DFT results

crystal & symmetry & case & functional & result & experimental value \\
\hline
orthorhombic Ti3Al5 & Pmmm & - & DFT-PBEsol & lattice constant a 3.885 Å; lattice constant b 4.000 Å; lattice constant c 8.054 Å & - \\
alpha-SnO & P4/nmm & - & rev-vdW-DF2 & lattice constant a 3.846 Å; lattice constant c 4.845 Å & a = 3.796 Å (litharge type (B10)) \\
orthorhombic ordered Cs0.5Rb0.5Cl0.75Br0.25 & Pmm2 & Te dopant on a Cl site (TeCl) (next to 4 Br, 2 Cl, 4 Cs and 4 Rb), under +0.8% of biaxial strain in the (100) plane ({110} on the underlying tetragonal axes), 8.33% Te & DFT-PBE & lattice constant a 5.916 Å; lattice constant b 5.921 Å; lattice constant c 8.395 Å; mean distance from the doped site to its 14 nearest neighbours 3.976 Å; change in volume per atom 1.406 % & - \\
monoclinic ordered Hf0.5Ti0.5O2 & C2/m & - & DFT (r2SCAN) & lattice constant a 12.63 Å; lattice constant b 3.851 Å; lattice constant c 6.761 Å; β of the conventional cell 106.7 ° & - \\
rhombohedral Ca2Mg3In & R-3m & Cd dopant on a Mg site (CdMg), 1 in 12 & DFT-PBEsol & lattice constant a 6.023 Å; lattice constant c 15.07 Å; mean distance from the doped site to its 6 nearest neighbours 3.009 Å; change in volume per atom -0.938 % & - \\
monoclinic ordered Ge2.5Si0.5N4 & Pm & Ga dopant on a Ge site (GaGe) (site 1 of 5), 1 in 10 & DFT-PBE & lattice constant a 8.089 Å; lattice constant b 3.078 Å; lattice constant c 8.060 Å; mean distance from the doped site to its 4 nearest neighbours 1.909 Å; change in volume per atom 0.983 % & - \\
B6PN5 & P31m & C substituting for P, 16.7% C & DFT-PBEsol & lattice constant a 4.582 Å; lattice constant c 4.386 Å; mean distance from the doped site to its 4 nearest neighbours 1.618 Å; change in volume per atom -1.944 % & - \\
4H-ZnS & P63mc & Al dopant on a Zn site (AlZn) (site 2 of 2), 6.25% Al & DFT-PBE & lattice constant a 3.870 Å; lattice constant c 12.60 Å; mean distance from the doped site to its 4 nearest neighbours 2.314 Å; change in volume per atom 1.357 % & - \\
monoclinic NbWTe4 & Cm & P dopant on a Te site (PTe) (site 2 of 4), 1 in 24 & PBE+D3(BJ) & lattice constant a 13.48 Å; lattice constant b 3.573 Å; lattice constant c 6.176 Å; mean distance from the doped site to its 3 nearest neighbours 2.433 Å; change in volume per atom -0.928 % & - \\
tetragonal In3P2As & I-4m2 & - & DFT-PBEsol & lattice constant a 4.204 Å; lattice constant c 17.86 Å & - \\
Hf3S5Se & - & ultrathin sheet & DFT-PBE & lattice constant a 3.676 Å; lattice constant b 9.702 Å; mean distance to the nearest neighbour 2.566 Å; height between the outermost atoms 3.097 Å; mean distance from Se to its 3 nearest neighbours 2.691 Å & - \\
delta3-MoN & - & W dopant on a Mo site (WMo) (site 2 of 2), 1 in 16 & DFT-PBE & lattice constant a 5.748 Å; lattice constant c 5.674 Å; mean distance from the doped site to its 6 nearest neighbours 2.170 Å; change in volume per atom 0.075 % & - \\
monoclinic TiSiO4 & P2 & Al dopant on a Si site (AlSi) (site 2 of 2), 1 in 6 & DFT-PBEsol & lattice constant a 5.893 Å; lattice constant b 5.365 Å; lattice constant c 9.406 Å; mean distance from the doped site to its 4 nearest neighbours 1.748 Å; change in volume per atom 3.673 % & - \\
In2NP & P3m1 & C substituting for N, 1 in 9 & DFT-PBE & lattice constant a 3.855 Å; lattice constant c 6.511 Å; mean distance from the doped site to its 4 nearest neighbours 2.249 Å; change in volume per atom -0.190 % & - \\
beta-Si3N4 & - & Ga dopant on a Si site (GaSi), 1 in 12 & DFT (LDA) & lattice constant a 7.643 Å; lattice constant c 2.915 Å; mean distance from the doped site to its 4 nearest neighbours 1.859 Å; change in volume per atom 2.122 % & - \\
tetragonal ordered Mg0.5Hg0.5Se & P-4m2 & - & DFT-PBE & lattice constant a 4.359 Å; lattice constant c 6.053 Å & - \\
monoclinic ordered Hg0.25Zn0.75Se & Cm & - & DFT-PBE & lattice constant a 7.159 Å; lattice constant b 4.137 Å; lattice constant c 13.66 Å; density 5.848 g/cm³; mean distance to the nearest neighbour 2.509 Å; mean distance from Hg to its 4 nearest neighbours 2.659 Å & - \\
trigonal MoNbAs2 & P-3m1 & - & DFT-PBEsol & lattice constant a 3.327 Å; lattice constant c 6.862 Å; density 8.551 g/cm³; mean distance to the nearest neighbour 2.562 Å; shortest distance between two atoms 2.548 Å & - \\
WMoN2 & P-6m2 & under +1% of biaxial strain in the (0001) plane & DFT-PBE & lattice constant a 2.901 Å; lattice constant c 5.732 Å & - \\
GaSbSe2Te & R3m & - & PBE+D3(BJ) & lattice constant a 3.967 Å; lattice constant c 27.83 Å; density 6.264 g/cm³; mean distance to the nearest neighbour 2.733 Å; mean spacing of the layers 9.278 Å & - \\
Ga3Al3NAs5 & Pmm2 & - & DFT-PBE & lattice constant a 3.933 Å; lattice constant b 3.933 Å; lattice constant c 16.52 Å & - \\
YSc4InN6 & Cm & Sn substituting for Sc (site 3 of 4), 1 in 8 & DFT (r2SCAN) & lattice constant a 16.86 Å; lattice constant b 3.256 Å; lattice constant c 5.652 Å; mean distance from the doped site to its 6 nearest neighbours 2.270 Å; change in volume per atom 0.434 % & - \\
monoclinic ordered W0.5Mo0.5Te2 & Cm & - & r2SCAN+D3(BJ) & lattice constant a 14.31 Å; lattice constant b 3.542 Å; lattice constant c 6.136 Å; density 8.525 g/cm³; mean distance to the nearest neighbour 2.718 Å; β of the conventional cell 98.23 ° & - \\
orthorhombic PtPdSi2 & Pmn21 & Co dopant on a Pd site (CoPd), 12.5% Co & DFT (r2SCAN) & lattice constant a 3.549 Å; lattice constant b 5.538 Å; lattice constant c 5.994 Å; mean distance from the doped site to its 10 nearest neighbours 2.583 Å; change in volume per atom -1.457 % & - \\